DFT results

1. Rh4PtZn2Sn in P4/mmm: r2SCAN meta-GGA reflectivity at 450 nm 57 %, reflectivity at 550 nm 60 %, reflectivity at 633 nm 62 %, reflectivity at 650 nm 63 %
2. Y₄In₅S₁₃ in Pbam: r2SCAN meta-GGA occupation n_4d per Y atom 1.7, occupation n_5s per In atom 1.0, occupied In 5s band center relative to the Fermi level -7.65 eV, occupation n_5p per In atom 1.5, occupation n_3p per S atom 4.7, occupied S 3p band center relative to the Fermi level -4.18 eV
3. SrBeAs₂ in Fmm2: r2SCAN meta-GGA Sr 4d projected DOS at the Fermi level (states/eV per Sr atom) 0.010, As 4s projected DOS at the Fermi level (states/eV per As atom) 0.001, As 4p projected DOS at the Fermi level (states/eV per As atom) 0.010
4. Rb₃NaPu₂O₉ in P3̄m1: r2SCAN+U formation energy per atom -2.24 eV atom⁻¹
5. Sc₂NiAg in P4/mmm: r2SCAN meta-GGA real part of the dielectric function at 633 nm -1.4, imaginary part of the relative permittivity at 633 nm 6.7
6. Ni₆Sn₂Si in P6̄2m: r2SCAN meta-GGA nearest-neighbour bond length d(Ni–Si) 2.25 Å, nearest-neighbour bond length d(Ni–Sn) 2.52 Å
7. K₂Ag₂NpS₄ in C2/m: r2SCAN meta-GGA absolute local spin moment on Np including SOC 2.82 μ_B
8. Pt₄SnSi in R3̄m: r2SCAN meta-GGA plasma frequency 6.18 eV, Fermi-surface rms average of vF 11.9 ×10⁵ m/s, product of resistivity and mean free path 15.6 ×10⁻¹⁶ Ω m², smallest intraband plasma frequency 5.84 eV, largest principal value of ωp 6.35 eV, ρλ product along the best axis 15.0 ×10⁻¹⁶ Ω m²
9. VTe₂ in R3m: r2SCAN+rVV10 bulk modulus B0 33 GPa
10. Rb3NdAc2S6 in C2/m: r2SCAN+rVV10 formation energy per atom -2.16 eV atom⁻¹
11. ZnMnWO₆ in P4₂nm: r2SCAN+U Mn quadrupolar coupling constant CQ (absolute value) 3.67 MHz, position of the highest-frequency peak in the manganese NQR spectrum 1.08 MHz, EFG Vzz (W) 3.77 ×10²¹ V/m², electric field gradient asymmetry η at the tungsten nucleus 0.05
12. Sr2(CN2)Br2 in C2/m: r2SCAN meta-GGA CBM effective mass 0.44 m_0
13. Na₂ZnSi₂O₆ in Fdd2: r2SCAN meta-GGA bulk modulus B0 62 GPa
14. Pb₄Ti₃TeO₁₃ in R3m: r2SCAN meta-GGA distance to the convex hull 0.0 meV atom⁻¹, atomization energy per atom 5.25 eV atom⁻¹, density 7.81 g/cm³, spin-orbit-corrected formation energy per atom -2.114 eV atom⁻¹
15. Ni₂AuAl in P4/mmm: r2SCAN meta-GGA real part of the dielectric function at 633 nm -8.9, imaginary part of the relative permittivity at 633 nm 15
16. V₃Se₄ in P6₃/m: r2SCAN meta-GGA calculated energy gap 0.00 eV